Computed values

## Fe-langasite Sr3Fe3Si2NbO14, Ga incorporated on the Si sublattice, 1/6 substitution
BLYP results
remark: not the ground state
total spin magnetic moment of the cell: 44 Bohr magnetons
largest single-site spin moment (m_max): 3.875 Bohr magnetons

## ThCd2 (P6/mmm), In substituting for Cd, 16.7% In
r²SCAN+SOC results
average DOS within approximately ±0.4 eV of the Fermi level: 0.743 states/eV per atom

## ordered In0.5Ga2.5S4 (P2/m)
LDA results
average DOS within approximately ±0.4 eV of the Fermi level: 0.191 states/eV per atom

## hexagonal beta-CuCNS, Sb incorporated on the Cu sublattice, 1/8 substitution
optB86b-vdW results
remark: doubtful: it includes the strain energy of another functional's geometry
ΔE_sub: 2.5 eV

## TiCo6Al5(010) (Cmmm), film 6.0 angstroms in thickness
r²SCAN results
γ_surf: 2.3 J m⁻²

## CrB-type scandium monosilicide(100) (Cmcm), film 9.9 angstroms in thickness
LDA results
work function φ: 4.1 eV

## CaIn2Ge2 (P-3m1), (11-20) surface, 4.4 Å film
PBEsol results
γ_surf: 0.7 J m⁻²

## InB4P5 (Cm)
HISS results
average DOS within approximately ±0.4 eV of the Fermi level: 0.010 states/eV per atom

## Ba3SrO3 (R3m)
MACE-MPA-0 (machine-learned potential) results
formation energy: -2.2 eV/atom

## cubic perovskite BaMoO3, Si incorporated on the Mo sublattice, 1/8 substitution
HSE06 results
average DOS within approximately ±0.4 eV of the Fermi level: 0.286 states/eV per atom

## Pd2Ni, (001) surface slab, slab thickness ca. 12 Å, Miller indices {110} in the underlying cubic lattice, Rh substitution at the outermost Pd positions
HSE06 results
net magnetic moment μ: 0.8 μ_B/atom

## NbWCo10Pt2Al2 (Imm2)
PBEsol results
volume per atom: 12 Å^3/atom

## rhombohedral bismuth iron oxide, Y incorporated on the Bi sublattice, 1/8 substitution
PBEsol results
calculated maximum bandgap in the neighbourhood of the Fermi energy: 0.819 eV
calculated HOMO-LUMO gap: 0.819 eV

## ordered Ga0.4Al0.6Sb(100) (I-4m2), film 8.7 angstroms in thickness
HSE06 results
calculated minimum direct energy gap: 1.391 eV

## YNiSn (P-62m)
HSE06 results
calculated E_gap: 0.0 eV

## Y5Pd4Ga (P4/mmm)
PET-OMat-S (machine-learned potential) results
min. optical phonon freq. at Γ (imag. as negative): 37.94 1/cm

## cotunnite-type manganous fluoride(001), film 6.9 angstroms in thickness
vdW-DF2 results
remark: not the ground state
net magnetic moment μ: 1.7 μ_B/atom

## HfPdSi2 (Pmc21)
PBEsol results
volume per atom: 16 Å^3/atom

## Co2Pt3Cu(101) (P4/mmm), film 5.2 angstroms in thickness
AM05 results
work function φ: 5.0 eV

## Ca2IrRhZn4 (Amm2)
LDA results
formation energy: -0.4 eV/atom

## TiPdSi (Pnma)
HSE06 results
calculated HOMO-LUMO gap: 0.049 eV

## BeHgS2(110) (I-42d), film 7.7 angstroms in thickness
HSE06 results
γ_surf: 0.3 J m⁻²

## HfCuGe2 (P4/nmm)
AM05 results
average DOS within approximately ±0.4 eV of the Fermi level: 0.361 states/eV per atom

## Nb6Si3S3Te2Se (P31m)
HSEsol results
average DOS within approximately ±0.4 eV of the Fermi level: 0.279 states/eV per atom